Calculated properties

compound; symmetry; case; theory; remark; result
Tl3CdBi; P21/m; -; OFR2; doubtful; D(E) averaged from about 0.2 eV below to about 0.2 eV above E_F 0.387 states/eV per atom
rhombohedral In4AlNSb4; R3m, rhombohedral; -; HSE; -; D(E) averaged from about 0.2 eV below to about 0.2 eV above E_F 0.111 states/eV per atom
HgSiSe; P3m1; at 1 GPa; GGA-PBEsol; -; "D(E) averaged from about 0.2 eV below to about 0.2 eV above E_F 0.299 states/eV per atom; Fermi-surface average of v_F 8.350 10⁵ m/s"
Ru3Ni2Cu; P4mm; -; WC; -; D(E) averaged from about 0.2 eV below to about 0.2 eV above E_F 1.247 states/eV per atom
BaIr2BAs; I4mm; +5.4% shear strain between [110] and [001]; MS-B86bl; -; "D(E) averaged from about 0.2 eV below to about 0.2 eV above E_F 0.277 states/eV per atom; elastic strain energy 6.987 meV/atom; shear stress σ_s 2.137 GPa"
rhombohedral In4PSb3; R3m, rhombohedral; -2.25% [0001] uniaxial strain, lateral dimensions fixed; DFT-LDA; -; D(E) averaged from about 0.2 eV below to about 0.2 eV above E_F 0.057 states/eV per atom
cubic IrAu3; Pm-3m, cubic; -; SOGGA; -; "D(E) averaged from about 0.2 eV below to about 0.2 eV above E_F 0.740 states/eV per atom; Fermi-surface average of v_F 3.792 10⁵ m/s"
Zr8W; I4/mmm; -; r2SCAN+SOC; -; D(E) averaged from about 0.2 eV below to about 0.2 eV above E_F 1.535 states/eV per atom
cubic SrNbO3; -; -; TM; -; D(E) averaged from about 0.2 eV below to about 0.2 eV above E_F 0.250 states/eV per atom
hexagonal TaNbPd6; P-6m2, hexagonal; -; r²SCAN; -; D(E) averaged from about 0.2 eV below to about 0.2 eV above E_F 0.491 states/eV per atom
trigonal Ti2CoPd2Si4; P-3m1, trigonal; at the lattice parameters of Ti2CoNi2Si4; r²SCAN; -; "D(E) averaged from about 0.2 eV below to about 0.2 eV above E_F 0.534 states/eV per atom; Hill-averaged shear modulus G_H 39.57 GPa; Hill-averaged Young's modulus 112.8 GPa; elastic stiffness constant C11 343.9 GPa; elastic stiffness constant C12 226.4 GPa; elastic stiffness constant C13 198.8 GPa"
tetragonal Zr3Ru2Pt; P4/mmm, tetragonal; biaxially strained by +1% in the (001) plane; DFT-LDA; -; D(E) averaged from about 0.2 eV below to about 0.2 eV above E_F 0.728 states/eV per atom